Simulation summary

Task: estimate the DFT-PBE result for Mg2CdZn3S3Se3 (P31m).
Answer: CBM effective mass 0.16 m0

Task: estimate the PBE+D3(BJ) result for an ultrathin sheet of rhombohedral WSSe (No. 160) (2 layers thick) (remark: doubtful).
Answer: CBM effective mass 0.64 m0